Sn on Ga's site with added F near the interface of amorphous Al2O3 on amorphous InGaZnO4 (6.9 Å into the amorphous InGaZnO4 from interface 1) was studied in r2SCAN (remark: one site in one model; includes a wider rearrangement of the stack; not checked against measurements), where its binding energy (positive if bound) relative to interstitial F 6.3 Å into the amorphous InGaZnO4 (Fermi level at the VBM of amorphous InGaZnO4) equals -0.64 eV, its binding energy (positive if bound) relative to interstitial F 6.3 Å into the amorphous InGaZnO4 (Fermi level at mid-gap of amorphous InGaZnO4) equals 0.14 eV and its binding energy (positive if bound) relative to interstitial F 6.3 Å into the amorphous InGaZnO4 (Fermi level at the CBM of amorphous InGaZnO4) equals 0.14 eV.